Simulation summary

Au3SSe3Ta (space group R3m) / r2SCAN+D3(BJ)-ATM (remark: doubtful) / ε∞ (isotropic average) 7.403 / long-wavelength refractive index n∞ averaged over polarisation directions 2.721